Simulation summary

vacancy of In beside an adatom of H in free-standing monolayer InSe
functional: r2SCAN+rVV10+SOC
remark: a lower state was found; such values missed their lab check
(2+/0) defect level above the top of the valence band: -0.10 eV
(2+/0) defect level below the bottom of the conduction band: 2.15 eV
defect level ε(+2/0) with respect to the vacuum level: -6.34 eV